Simulation summary

GaIn2Sc in #123 by DFT-r2SCAN -> main component V_zz of the EFG tensor at Sc 0.30 ×10²¹ V/m², EFG asymmetry parameter η at the Sc site 0.00, Sc quadrupolar coupling magnitude 1.57 MHz, highest zero-field quadrupole resonance frequency of the Sc nuclei 0.337 MHz, main component V_zz of the EFG tensor at In 10.0 ×10²¹ V/m², EFG asymmetry parameter η at the In site 0.32